DFT results

At the optB86b-vdW level, ZnPtSr<sub>2</sub> (space group #160) shows a density of states within about 0.2 eV of the Fermi level of 0.573 states/eV per atom and a mean Fermi velocity of 4.842 10⁵ m/s.
At the r2SCAN+D3(BJ) level, ZrNb2Se4Te2 (space group P3m1) shows a density of states within about 0.2 eV of the Fermi level of 0.590 states/eV per atom.
According to PBEsol, SrMgCu2Zn2 (space group P-3m1) (on the lattice of SrMgAu2Zn2) has a density of states within about 0.2 eV of the Fermi level of 0.435 states/eV per atom.
According to PBEsol, YNiCuZn (space group R3m) has a density of states within about 0.2 eV of the Fermi level of 0.564 states/eV per atom and a mean Fermi velocity of 5.155 10⁵ m/s.
According to LDA, Si2CGe (space group P3m1) (+2.4% biaxial strain in the (0001) plane, other dimensions held) has a density of states within about 0.2 eV of the Fermi level of 0.198 states/eV per atom, a mean Fermi velocity of 4.713 10⁵ m/s, an energy relative to the unstrained cell of 12.49 meV/atom and a mean in-plane stress, positive in tension of 5.703 GPa.
At the BEEF-vdW level, AgLiMg<sub>2</sub> (space group #225) shows a density of states within about 0.2 eV of the Fermi level of 0.348 states/eV per atom and a mean Fermi velocity of 10.25 10⁵ m/s.
According to AM05, InLaSi<sub>2</sub> (space group #164) (-4.5% biaxial (11-20) strain at constant perpendicular cell length) has a density of states within about 0.2 eV of the Fermi level of 0.301 states/eV per atom.
According to PBEsol, PbPt<sub>5</sub> (space group #65) (with the lattice vectors of Pt<sub>5</sub>Ga) has a density of states within about 0.2 eV of the Fermi level of 0.841 states/eV per atom.
According to r2SCAN, SnAl<sub>3</sub>Sr<sub>2</sub> (space group #166) has a density of states within about 0.2 eV of the Fermi level of 0.407 states/eV per atom, a Drude plasma energy (mean over directions) of 4.694 eV, a Drude plasma energy (in the basal plane) of 4.715 eV, a Drude plasma energy (along c) of 4.654 eV, a resistivity times mean free path, ρλ (mean over directions) of 16.27 10⁻¹⁶ Ω m² and a resistivity times mean free path, ρλ (in the basal plane) of 16.27 10⁻¹⁶ Ω m².
According to LDA, Zn<sub>2</sub>Ni (space group #164) has a density of states within about 0.2 eV of the Fermi level of 0.602 states/eV per atom and a mean Fermi velocity of 4.894 10⁵ m/s.
According to PBEsol, Al<sub>2</sub>MgSi<sub>2</sub> (space group #164) has a density of states within about 0.2 eV of the Fermi level of 0.189 states/eV per atom, a Drude plasma energy (mean over directions) of 2.973 eV, a Drude plasma energy (in the basal plane) of 3.079 eV, a Drude plasma energy (along c) of 2.747 eV, a resistivity times mean free path, ρλ (mean over directions) of 33.65 10⁻¹⁶ Ω m² and a resistivity times mean free path, ρλ (in the basal plane) of 32.39 10⁻¹⁶ Ω m².
At the r2SCAN level, AlW (space group #129) shows a density of states within about 0.2 eV of the Fermi level of 0.419 states/eV per atom and a mean Fermi velocity of 5.015 10⁵ m/s.
According to TM, CoIrW<sub>2</sub> (space group #47) has a density of states within about 0.2 eV of the Fermi level of 0.548 states/eV per atom and a mean Fermi velocity of 4.903 10⁵ m/s.
At the HSE06 level, Sn<sub>2</sub>Ge<sub>5</sub>C (space group #35) shows a density of states within about 0.2 eV of the Fermi level of 0.068 states/eV per atom.
At the optPBE-vdW level, ZrSnS<sub>3</sub>Se (space group #8) shows a density of states within about 0.2 eV of the Fermi level of 0.167 states/eV per atom.
According to PBEsol, AgZn (space group #164) has a density of states within about 0.2 eV of the Fermi level of 0.276 states/eV per atom, a mean Fermi velocity of 10.06 10⁵ m/s, a Drude plasma energy (mean over directions) of 8.246 eV, a Drude plasma energy (in the basal plane) of 7.995 eV, a Drude plasma energy (along c) of 8.725 eV and a resistivity times mean free path, ρλ (mean over directions) of 9.233 10⁻¹⁶ Ω m².
According to vdW-DF2, Lu2PdAg (space group P4/mmm) (remark: doubtful) has a density of states within about 0.2 eV of the Fermi level of 0.629 states/eV per atom and a mean Fermi velocity of 6.046 10⁵ m/s.
According to r2SCAN, LaAl (space group Pm-3m) has a density of states within about 0.2 eV of the Fermi level of 0.297 states/eV per atom, a mean Fermi velocity of 5.380 10⁵ m/s, a shear modulus (Hill average) of 32.05 GPa, a Young's modulus (Hill average) of 79.77 GPa, an elastic constant C11 of 72.07 GPa and an elastic constant C12 of 41.96 GPa.
At the TM level, SnTiS<sub>2</sub>Se<sub>2</sub> (space group #6) shows a density of states within about 0.2 eV of the Fermi level of 0.214 states/eV per atom.
According to PBEsol, NbW2Mo (space group F-43m) (remark: doubtful) has a density of states within about 0.2 eV of the Fermi level of 0.404 states/eV per atom.
According to PBEsol, CoRhCaP<sub>2</sub> (space group #119) (sheared by +1.5% between the [110] and [001] axes) has a density of states within about 0.2 eV of the Fermi level of 0.625 states/eV per atom, a spin polarisation near the Fermi level of 13.10 %, a largest spin moment on one atom of 0.450 μB, an energy relative to the unstrained cell of 0.915 meV/atom and a shear stress of 1.354 GPa.
At the LDA level, TiPt2Se3Te3 (space group P3m1) (on the lattice of HfPt2Se3Te3) shows a density of states within about 0.2 eV of the Fermi level of 0.346 states/eV per atom.
At the LDA level, Y4Al2O (space group I4/mmm) (on the lattice of Y4In2O) (remark: doubtful: the average over energy may be far from the value at the Fermi level itself, and can even change the other way) shows a density of states within about 0.2 eV of the Fermi level of 0.620 states/eV per atom.
At the PBEsol level, RePt5 (space group Cmmm) shows a density of states within about 0.2 eV of the Fermi level of 1.052 states/eV per atom, a shear modulus (Hill average) of 111.9 GPa, a Young's modulus (Hill average) of 298.9 GPa, a Poisson's ratio (Hill average) of 0.336, a longitudinal speed of sound in a polycrystal of 4.580 km/s and a transverse speed of sound in a polycrystal of 2.277 km/s.
According to r2SCAN, LiGeP2 (space group I-42d) has a density of states within about 0.2 eV of the Fermi level of 0.725 states/eV per atom.
According to SCAN, NiTiLaAs<sub>2</sub> (space group #119) has a density of states within about 0.2 eV of the Fermi level of 0.944 states/eV per atom.
According to LDA+SOC, Cu<sub>3</sub>Nb<sub>4</sub> (space group #191) has a density of states within about 0.2 eV of the Fermi level of 0.934 states/eV per atom.
At the r2SCAN+rVV10 level, InCr<sub>2</sub>B<sub>2</sub> (space group #65) (ε_[010] = +1.5%, uniaxial) shows a density of states within about 0.2 eV of the Fermi level of 0.705 states/eV per atom.
At the HISS level, Zn<sub>2</sub>TiSb (space group #123) shows a density of states within about 0.2 eV of the Fermi level of 0.454 states/eV per atom.
According to PBEsol, NiPt (space group Pm-3m) has a density of states within about 0.2 eV of the Fermi level of 1.700 states/eV per atom.
According to LDA (VWN), ZrSc<sub>3</sub> (space group #65) has a density of states within about 0.2 eV of the Fermi level of 1.724 states/eV per atom and a mean Fermi velocity of 2.058 10⁵ m/s.
According to LDA, Ag<sub>4</sub>NiCo (space group #123) (with the lattice vectors of CoNiCu<sub>4</sub>) has a density of states within about 0.2 eV of the Fermi level of 0.660 states/eV per atom, a spin polarisation near the Fermi level of -45.71 % and a largest spin moment on one atom of 1.295 μB.